Relaxed structures from a DFT study of the aqueous cleavage of the Si-O bond of SiF3-OSi(OH)3 (a cluster model of SiO2) by H2O2 (keeping its O-O bond); 3 further explicit waters

They can include metastable forms and fragments. Learned potentials proposed many of the starting structures.

The reactants' complex (3 F, 11 H, 9 O and 2 Si atoms, singlet), relaxed in B3LYP-D4 in a continuum of water:
25
pbc="F F F"
O 1.332 2.485 1.917
Si 0.926 1.405 0.767
O 1.539 0.003 1.295
O -0.67 1.339 0.443
O 1.61 1.874 -0.655
Si 2.107 1.712 -2.144
F 3.234 2.805 -2.417
F 1.003 2.014 -3.239
F 2.818 0.331 -2.461
O 0.18 -0.41 -2.062
O -1.201 -0.062 -1.842
O 0.53 -2.127 0
O -2.186 0.021 2.125
O -2.001 -2.49 0.967
H 1.088 3.415 1.802
H 1.222 -0.836 0.866
H -1.276 0.888 1.109
H 0.331 -1.143 -1.407
H -1.138 0.524 -1.046
H -0.363 -2.357 0.359
H 1.019 -2.96 -0.08
H -2.202 -0.889 1.746
H -3.111 0.309 2.146
H -2.155 -3.238 1.568
H -2.636 -2.614 0.243

The products' complex (3 F, 11 H, 9 O and 2 Si atoms, singlet), relaxed in B3LYP-D4 in a continuum of water:
25
pbc="F F F"
O 1.372 0.149 -1.354
Si 0.355 1.451 -1.288
O -1.051 1.201 -2.052
O 1.144 2.701 -1.974
O 0.072 1.661 0.313
Si -2.1 -1.801 -0.048
F -3.273 -2.875 0.326
F -3.146 -0.528 0.193
F -0.988 -3.065 -0.218
O -1.309 -0.085 1.953
O -1.023 -1.275 1.199
O 2.06 1.032 2.135
O -1.893 -1.324 -1.639
O 1.534 -1.195 0.897
H 1.704 -0.177 -2.205
H -1.47 0.309 -1.943
H 0.681 3.537 -2.138
H -0.918 0.621 1.379
H 0.537 -1.342 1.071
H 1.803 1.119 3.068
H 2.975 1.354 2.083
H -1.285 -1.88 -2.151
H 1.811 -0.418 1.492
H 1.568 -0.808 -0.035
H 0.837 1.64 0.934

An intermediate (3 F, 11 H, 9 O and 2 Si atoms, singlet), relaxed in B3LYP-D4 in a continuum of water:
25
pbc="F F F"
O 1.61 -0.928 -0.442
Si 0.464 -0.676 -1.578
O 0.958 -1.54 -2.869
O 0.283 0.924 -1.92
O -0.983 -1.172 -1.067
Si -2.106 -1.412 0.109
F -2.86 -0.123 0.783
F -3.366 -1.563 -0.986
F -2.338 -2.952 0.596
O 0.115 -2.135 1.547
O -0.949 -1.163 1.479
O 2.492 1.062 1.163
O -0.036 1.164 1.92
O -0.968 2.51 -0.033
H 1.991 -0.171 0.07
H 0.36 -1.65 -3.624
H 0.998 1.395 -2.376
H 0.777 -1.778 0.906
H -0.457 1.739 1.169
H 3.172 0.803 1.807
H 2.81 1.888 0.761
H 0.95 1.144 1.722
H -0.396 0.201 1.779
H -1.931 2.422 -0.118
H -0.59 2.011 -0.795

An intermediate (3 F, 11 H, 9 O and 2 Si atoms, singlet), relaxed in B3LYP-D4 in a continuum of water:
25
pbc="F F F"
O 3.175 0.628 0.958
Si 1.717 -0.103 0.946
O 1.866 -1.745 0.951
O 0.925 0.465 2.273
O 0.792 0.22 -0.311
Si -0.23 -0.352 -1.548
F 0.931 -0.18 -2.738
F -1.278 -1.095 -2.65
F -0.912 1.163 -1.85
O -2.711 -1.226 -0.545
O -1.385 -0.749 -0.209
O -1.445 2.979 0.117
O 0.466 -2.186 -1.288
O -1.601 0.938 1.636
H 3.852 0.351 0.321
H 2.497 -2.212 1.518
H 1.355 0.507 3.141
H -2.622 -1.412 -1.504
H -1.269 2.457 -0.696
H -2.275 3.453 -0.049
H -1.58 0.213 0.877
H 1.044 -2.282 -0.488
H 0.981 -2.515 -2.045
H -0.703 0.852 2.066
H -1.591 1.831 1.119

An intermediate (3 F, 11 H, 9 O and 2 Si atoms, singlet), relaxed in B3LYP-D4 in a continuum of water:
25
pbc="F F F"
O 1.648 0.774 1.568
Si 1.79 -0.387 0.424
O 2.053 -1.802 1.178
O 2.992 -0.143 -0.641
O 0.303 -0.447 -0.325
Si -0.436 0.893 -1.572
F -1.102 2.044 -2.569
F -1.581 -0.264 -1.904
F 0.629 0.324 -2.715
O 0.609 2.819 0.093
O 0.897 1.913 -0.997
O -1.231 -2.456 0.266
O -1.505 1.452 -0.194
O -2.463 -0.256 1.442
H 2.392 0.943 2.168
H 2.331 -2.581 0.671
H 2.909 0.634 -1.218
H 1.042 2.345 0.843
H -2.172 -1.136 1.114
H -1.652 -2.916 -0.479
H -0.275 -1.263 -0.15
H -1.043 2.164 0.307
H -1.894 0.767 0.468
H -0.808 -3.147 0.801
H -3.433 -0.276 1.423

An intermediate (3 F, 11 H, 9 O and 2 Si atoms, singlet), relaxed in B3LYP-D4 in a continuum of water:
25
pbc="F F F"
O -2.103 -1.19 0.824
Si -0.528 -1.227 1.196
O 0.4 -1.816 -0.051
O -0.444 -2.207 2.494
O 0.07 0.239 1.486
Si 0.56 1.781 1.316
F -0.377 2.798 0.458
F -0.103 2.323 2.743
F 2.057 2.144 1.834
O -0.065 -0.63 -2.565
O -0.307 0.746 -2.225
O 1.387 1.432 -0.321
O 2.951 -0.644 -0.223
O -2.745 0.633 -1.089
H -2.403 -0.546 0.136
H 0.308 -2.756 -0.274
H 0.422 -2.443 2.86
H 0.172 -1.04 -1.698
H -1.236 0.739 -1.858
H 2.078 0.691 -0.309
H 0.754 1.211 -1.07
H 2.198 -1.274 -0.223
H 3.439 -0.821 -1.042
H -3.467 0.371 -1.684
H -3.02 1.486 -0.712
